Formula; Symmetry; System; Theory; Remark; Result
C_i at the RuAl(110)/Ti(0001) CSL interface; -; one solute atom per 1.26 nm², matched at 10:18 surface cells, rotated by 5.3°, Ti strained by -2.2% and -4.2%; GGA-PBEsol; "the same calculation in r2SCAN missed its lab check; an idealized interface, with no sites tried inside the Ti; a lower, rearranged form isn't counted; the conductor would break within itself first"; change in ideal work of separation per segregant atom, Rice-Wang thermodynamic model, segregant on the RuAl fracture surface (negative if embrittling) 0.64 eV
Zr(NH3)(OH)2(H2O)5²⁺ (aq); -; dodecahedral, singlet; B3LYP-D4/C-PCM with 12 explicit outer waters; -; "average bond distance between zirconium and ammine nitrogen 2.373 angstrom; mean Zr–OH bond distance 2.046 angstrom; Zr–water bond distance (avg.) 2.336 angstrom; hydrogen-bond number N_HB (donor: solute, acceptor: outer waters) 10; no. of H-bonds accepted from outer H₂O 5"
CCCCHCHCH ring adsorbed on Rh(211); -; -; RPBE//rev-vdW-DF2; the same calculation in rev-vdW-DF2 missed its lab check; formation energy w.r.t. CH4(g) + H2(g) 8.04 eV
bare Mo(110) as against amorphous SiO2 with 4.1 × 10¹⁴ OH/cm²; -; "initial uptake of MoOCl4 after the inhibitor butanal (100 Pa; a layer with a one-molecule gap in each cell wherever it stays), precursor at 10 Pa"; transition-state theory on optB88-vdW//r2SCAN+rVV10 (no better than guessing on published processes); "r2SCAN+rVV10 missed its lab check on sticking probabilities; first steps on ideal surfaces, not a film's selectivity; one patch of a glass that a learned potential made; the limits are for a further step that takes 1 s or no time; the slab has a lower form; this approach missed its lab check on selectivity; uptake on Mo(110) is rough"; "minimum log10 ratio of the uptake rate on Mo(110) to that on SiO2 at 400 °C -2.6; minimum log10 ratio of the uptake rate on Mo(110) to that on SiO2 at 550 °C -4.4; upper estimate of log10 of the uptake rate on Mo(110) relative to SiO2 at 400 °C 1.9; upper estimate of log10 of the uptake rate on Mo(110) relative to SiO2 at 550 °C 2.4"
zinc-blende aluminum phosphide; -; interstitial titanium (Ti_i); HSE; "a lower state may be missing; a further charge may be stable; this method missed its lab check"; lowest charge state that is stable 0.00 e
non-crystalline Al2O3 with 7.2 surface OH groups per square nanometer; -; "reaction [C6H6N]* + Mo(PhEt)2 → [C6H6N]Mo(PhEt)* + PhEt (Mo(PhEt)2 = bis(ethylbenzene)molybdenum) at a full inhibitor layer of aniline (bound by aniline + OH* → C6H6N* + H2O; 4.5 per nm²), 1.11 nm² cell"; HSE06-D3(BJ)//r2SCAN+rVV10; "not checked against measurements; crowded by its periodic images; from a constrained structure, not a true saddle; one patch of a glass that a learned potential made; the slab has a lower form"; activation energy from the adsorbed state 4.53 eV
H/CoSi2(111) adlayer system with atomic H on the Si termination; -; 1.12 nm² cell; RPBE//rev-vdW-DF2; not checked against measurements; "average formation energy per adsorbate at a coverage of 21.5 nm⁻², relative to gas-phase H2 0.01 eV; average formation energy per adsorbate at a coverage of 23.3 nm⁻², relative to gas-phase H2 0.07 eV"
amorphous In-Ga-Zn oxide (In:Ga:Zn = 1:3:6); -; "O atom (neighbours Ga at 1.88 Å (which has 4 O), Ga at 1.89 Å (4 O), Ga at 2.30 Å (4 O); 5.26 Å from the defect) at an O vacancy holding one H (charge 0; as H on metal; the missing O was bonded to 1 Ga and 3 Zn; nearest metals Zn at 1.5 Å, Ga at 2.1 Å, Zn at 2.6 Å, Zn at 3.1 Å and Ga at 3.2 Å)"; r²SCAN; "a learned potential made the glass; this form is never the stable one in HSE06"; "s-projected atomic spin population (PAW sphere) 0.009 electrons; p-electron spin moment of the atom within its PAW sphere 0.086 electrons"
reaction Al(C2H5)(Cp)* → Al(Cp)* + C2H5* on Al-terminated γ-TiAl(110); -; -; RPBE//rev-vdW-DF2; this method puts whole depositions too far uphill; reaction energy with each species adsorbed separately -0.32 eV
NiAl; Pm-3m; in biaxial tension in (100), equal strains in the plane, free along its normal; r²SCAN; past the first instability in r2SCAN; "strain energy at 8% biaxial strain 92.8 meV per atom; strain energy at 10% biaxial strain 144.2 meV per atom; strain energy at 12% biaxial strain 205.9 meV per atom; strain energy at 14% biaxial strain 277.3 meV per atom; strain energy at 16% biaxial strain 357.2 meV per atom; strain energy at 18% biaxial strain 443.6 meV per atom"
bulk SiGe (F-43m) in which 1.56% of the silicon sites are occupied by gallium (impurity density 3.7×10²⁰ cm⁻³); -; ordered alloy, periodic array of neutral dopants, at the undoped r2SCAN lattice, no spin-orbit coupling; r²SCAN; the same calculation in HSE06 missed its lab check; "optical effective mass of holes m*_opt 0.303 m0; bare plasma energy 1.29 eV"
ferroelectric orthorhombic hafnia; -; tungsten–vacancy defect pair (W_Hf–V_Hf), in the lowest form on its migration path; HSE; "a rival form or path lies close; not checked against measurements"; "P_min (q = -2, E_F at VBM), lowest principal value of the elastic dipole tensor P_ij (P > 0 for expansion) 5.5 eV; elastic dipole tensor, middle principal component, q = -2, E_F at VBM, positive if the defect expands the lattice 9.7 eV; largest principal elastic dipole component, q = -2, Fermi level referenced to and set at the VBM (positive sign for lattice dilation) 13.5 eV"
RuAl; Pm-3m; interstitial O, under 1 bar of O2, if no compound forms; RPBE on rescaled r2SCAN geometries; not checked against measurements; "log10 of the equilibrium concentration of dissolved O in atoms per host atom at 400 °C -2.7; log10 of the equilibrium concentration of dissolved O in atoms per host atom at 800 °C -3.3"
amorphous Ga-Zn oxide (Ga:Zn = 1:5); -; "Zn atom (neighbours O at 1.82, 1.89 and 1.89 Å; nearest metal Zn at 2.71 Å; 2.44 Å from the defect) at an O vacancy (charge +2; the missing O was bonded to 4 Zn; nearest metals Zn at 2.1 Å, Zn at 2.3 Å, Zn at 2.3 Å, Zn at 2.4 Å and Zn at 2.9 Å)"; r2SCAN ΔSCF; "not checked against measurements; a learned potential made the glass; without the cell's charged background, about 0.2 eV higher per unit of positive charge"; Zn 2p core-level shift (CLS) from the mean Zn binding energy in the pristine film 0.75 eV
amorphous carbon-doped silicon oxide (SiCOH) with a methyl/Si molar ratio of two thirds (represented by Si27C18O45H54); -; reaction Si-O + HCl → Si-Cl + H-O of one molecule with one Si-O bond, at one 1.62 Å bond picked as typical, with the attacked Si bonded to 3 O and 1 C, and the leaving O to 2 Si at an angle of 150° to the bond; PBE0-D3(BJ) on r2SCAN+rVV10 geometries; "barely checked against measurements; the glass is a bond-switching model; probably about 0.2 eV too low, to judge by coupled cluster on molecules"; "TS energy (relative to the isolated molecule and bare glass) 1.33 eV; E_TS − E(lowest state of the molecule beside the bond) 1.71 eV"
BHF adsorbed on W(110); -; -; rev-vdW-DF2; -; "total net Bader charge summed over the adsorbate atoms -0.64 e; adsorbate-induced work function change, one adsorbate per 1.14 nm² 0.16 eV; highest harmonic wavenumber of the adsorbate 1728 cm-1"
anion dissociation (SnCl3(OH)⁻ → SnCl2(OH) + Cl⁻, gas phase); -; -; ωB97M-V//ωB97X-D3(BJ); not checked against measurements; ΔE of dissociation at 0 K 2.27 eV
niobium arsenide; I4_1md; suspended (100)-oriented film, 0.69 nm in thickness,, 4 atomic layers, with 2.4 H atoms/nm² adsorbed in an ordered layer on the top face, 300 K, current along [010]; PBEsol + non-self-consistent spin-orbit coupling on rescaled r2SCAN geometries; "not checked against measurements; a slightly lower magnetic state may exist"; "ballistic conductance per unit width for a Fermi level shift of -0.2 eV 3.08 G₀/nm; ballistic conductance per unit width for a Fermi level shift of -0.1 eV 3.12 G₀/nm; ballistic conductance per unit width for a Fermi level shift of +0.1 eV 3.42 G₀/nm; ballistic conductance per unit width for a Fermi level shift of +0.2 eV 2.53 G₀/nm"
combined attack of HF and H3O⁺ on a Si(OSiH3)2(OCH3)-OSiH3 cluster representing SiO2 with Si–O bond rupture in aqueous medium; -; 3 further explicit waters, etchant at 1 mol/L, its parts already together, an alternative to the lowest path found, associative path; PBE0-D3(BJ)/SMD//B3LYP-D4; this method missed its lab check; Gibbs energy of activation at 25 °C taken as the largest increase from the reactants or any preceding minimum 70.2 kJ mol⁻¹
reaction SiHF2I(g) → SiHF2(g) + I(g); -; -; B2GP-PLYP-D3(BJ)//ωB97X-D3(BJ); not checked against measurements; BDE(0 K) 3.31 eV
rock-salt tantalum carbide; Fm-3m; -; RPBE; not checked against measurements; (ħω_p)² 65.8 eV²
the transition state for diffusion of N into the Ru(0001) surface; -; the most weakly bound atom of an adsorbed layer of 5.2 N atoms/nm² (3 per cell), with the others left on the surface, between its most stable site up to 2.15 Å deep and that 2.15 to 4.3 Å deep; rev-vdW-DF2; -; "N vibrational frequency (lower of two transverse modes, frozen lattice) 776 cm-1; ν_⊥(N) (higher of two modes perpendicular to the path, fixed host) 783 cm-1"
reaction CH2C(CH)NC(CH3)NC(CH2)CH2* → CH2C(CH2)NC(CH3)NCCH2* + CH* on Ni-terminated δ-Ni2Si(100) (axes b < a < c); -; -; rev-vdW-DF2; not checked against measurements; reaction energy with each species adsorbed separately 0.76 eV
zinc-blende SiGe; F-43m; Cd on Si's site, an ordered alloy, net spin 2 μB at charge 0 and 1 μB at charge -1; HSE; the spin is unsure; "ΔQ (0/-1) 1.86 amu^½ Å; max. atomic displacement, 0/-1 0.08 angstrom"